Compound & Space group & Case & Functional & Remark & Result \\
\hline
Ca$_{3}$Au$_{2}$Ge$_{3}$ & Cmcm, no. 63 & - & DFT-r2SCAN & - & net magnetic moment μ 0.00 μ_B/atom \\
Gd$_{4}$Te$_{7}$ & P2, no. 3 & temperature: 300 & Boltzmann equation in r2SCAN+rVV10 & without scattering by spins & direction-averaged lattice thermal conductivity κ$_{L}$ at 300 K from dispersion-corrected r2SCAN 1.41 W/m-K; minimum principal component of κ$_{ph}$(300 K) from the BTE at the r²SCAN level 1.11 W/m-K; ratio of maximum to minimum directional lattice thermal conductivity at 300 K from the Boltzmann transport equation with the r2SCAN functional 1.70 \\